Simulation summary

At the PBEsol+D3(BJ) level, In2Ga4SeS5 (space group Cm, No. 8) shows an orientationally averaged effective hole mass (harmonic average) of 0.322 m0. According to DFT-PBEsol, MnPt3Ni4 (space group P4/mmm, No. 123) (-1% (001) biaxial strain) (remark: not the ground state) has a calculated electronic band gap of 0.00 eV. According to hybrid DFT (HSE06), ordered In0.5Ga2.5BP4 (space group R3m, No. 160) (-1.6% strain applied along the [0001] axis) has a calculated smallest direct gap of 0.787 eV. At the DFT-PBEsol level, ordered ZnSe0.375Te0.625 (space group P3m1, No. 156) shows an atomic volume of 25.7 A^3/atom. According to PET-OMat-S (machine-learned potential), Lu4Te3S4 (space group C2/m, No. 12) has a formation energy per atom of -1.65 eV per atom. At the PET-OMat-S (machine-learned potential) level, VAu2 (space group Cmcm) (-4.5% uniaxial strain along [100]) (remark: doubtful) shows an E_strain of 20.17 meV/atom and an applied uniaxial stress (σ > 0 for tension) of -9.439 GPa. According to optB88-vdW, CrVAl (space group I4mm) has a calculated electronic band gap of 0.00 eV. At the SevenNet-l3i5 (machine-learned potential) level, Ti4Mn3Pd (space group P4/mmm, No. 123) shows an atomic volume of 14.0 A^3/atom.